DFT results

r2SCAN run on tetragonal Ti4FePt5 (space group P4/mmm, #123) finished: field gradient Vzz (Fe) = -3.53 ×10²¹ V/m², field gradient's asymmetry (Fe) = 0.00
r2SCAN+rVV10 run on triclinic C9H14BrCl3 (space group P-1, #2) finished: band centre from the valence band top (filled shells, Cl 3p) = -2.46 eV
r2SCAN+U run on NiSb2O6 (space group P321) finished: net magnetic moment = 0.07 μB/atom
r2SCAN run on cubic TaNbMn2 (space group Fm-3m, #225) finished: nearest neighbours (Nb–Mn) = 2.64 Å, nearest neighbours (Ta–Mn) = 2.64 Å